Q: What does SevenNet-0 (machine-learned potential) give for the (110) surface of ScAgZnAl (F-43m) (9.1 Å film)?
A: The surface energy is 1.00 J/m².

Q: What does PET-OMat-S (machine-learned potential) give for WNb2 (001) (I4/mmm, no. 139) (4.9 Å film)?
A: The surface energy is 2.26 J/m².

Q: What does PBEsol give for AlPd2Sr (10-10) (P6_3/mmc, no. 194) (7.5 Å film)?
A: The surface energy is 1.33 J/m².

Q: What does PBEsol give for CdSb2 (0001) (P-3m1, no. 164) (5.5 Å film)?
A: The surface energy is 0.88 J/m².

Q: What does PBEsol give for ZnSr2Ba2 (101) (I4/mmm, no. 139) (12.1 Å film)?
A: The surface energy is 0.54 J/m².

Q: What does PET-OMat-S (machine-learned potential) give for the (110) surface of MoPt2 (Immm) (13.5 Å film)?
A: The surface energy is 1.86 J/m².

Q: What does BLYP give for NiCr4V5 (110) (P4/mmm, no. 123) (6.1 Å film) (remark: doubtful: it includes the strain energy of another functional's geometry)?
A: The surface energy is 2.34 J/m².

Task: estimate the PBEsol result for Cu2USi2 (100) (I4/mmm, no. 139) (5.8 Å film).
Answer: surface energy 2.08 J/m²

Task: estimate the PET-OMat-S (machine-learned potential) result for AuNb4 (001) (C2/m, no. 12) (21.7 Å film).
Answer: surface energy 1.96 J/m²

Task: estimate the SG4 result for ordered AgTe0.5S0.5 (100) (Cmc2_1, no. 36) (6.7 Å film) (remark: doubtful: it includes the strain energy of another functional's geometry).
Answer: surface energy 0.17 J/m²

Q: What does LDA give for the (010) surface of Ba2SrWO6 (C2/m) (12.0 Å film) (remark: doubtful: it includes the strain energy of another functional's geometry)?
A: The surface energy is 0.95 J/m².

Q: What does vdW-DF3-opt1 give for BiCa2F (001) (P2_1/c, no. 14) (13.8 Å film) (remark: doubtful: it includes the strain energy of another functional's geometry)?
A: The surface energy is 0.51 J/m².

Task: estimate the MS1 result for chalcopyrite ZnSiSb2 (110) (10.7 Å film) (remark: doubtful: it includes the strain energy of another functional's geometry).
Answer: surface energy 0.64 J/m²

Task: estimate the HSE06 result for SnCa2S4 (100) (Pbam, no. 55) (7.0 Å film).
Answer: surface energy 0.87 J/m²

Q: What does sX-LDA give for Cs2NH5 (010) (Cm, no. 8) (6.6 Å film) (remark: doubtful: it includes the strain energy of another functional's geometry)?
A: The surface energy is 0.22 J/m².

Q: What does PBEsol give for SnTa8 (100) (I4/mmm, no. 139) (9.8 Å film)?
A: The surface energy is 3.17 J/m².

Q: What does r2SCAN give for Cu4BaAs2 (10-10) (R-3m, no. 166) (3.6 Å film)?
A: The surface energy is 0.97 J/m².

Q: What does r2SCAN give for the (010) surface of Ba2Ag2Sn (C2/c) (12.6 Å film)?
A: The surface energy is 0.69 J/m².

Q: What does LDA give for ZnPd3Mg2 (110) (P4/mmm, no. 123) (8.4 Å film) (remark: doubtful: it includes the strain energy of another functional's geometry)?
A: The surface energy is 1.65 J/m².

Q: What does MACE-MPA-0 (machine-learned potential) give for Cu4ScP2 (11-20) (R-3m, no. 166) (7.8 Å film)?
A: The surface energy is 0.99 J/m².

Q: What does HSE06 give for the (001) face of Li2SnF6 (lithium hexafluorostannate) (P4_2/mnm, no. 136) (4.6 Å film)?
A: The surface energy is 0.25 J/m².

Task: estimate the HSE06 result for the (100) surface of YAuCuSi2 (I-4m2) (10.1 Å film) (remark: doubtful: it includes the strain energy of another functional's geometry).
Answer: surface energy 1.53 J/m²

Q: What does r2SCAN give for the (11-20) surface of CuAl3 (R-3m) (5.6 Å film)?
A: The surface energy is 1.09 J/m².

Task: estimate the PET-OMAD-S (machine-learned potential) result for Ga2InAs3 (110) (C222_1, no. 20) (5.5 Å film).
Answer: surface energy 0.67 J/m²